Simulation summary

| crystal | symmetry | system | method | remark | ²⁷Al CQ [MHz] | site spin magnetisation (Voronoi-cell integration) [electrons] |
|---|---|---|---|---|---|---|
| alpha-alumina | R-3c | tantalum interstitial defect, charge -1, spin 1, about C1 symmetry, nucleus: Al with 4 O at 1.81 to 1.91 Å, 2.34 Å from the atom with the most spin | r2SCAN on HSE06 geometries | this charge is never the stable one; the ground state is unsure | -16.4 | 0.050 |